ZrRhPdAl (space group I-4m2), neutral palladium-on-rhodium antisite, 32-atom supercell, elemental reference states by MACE-MPA-0 (machine-learned potential) => formation energy 0.2 eV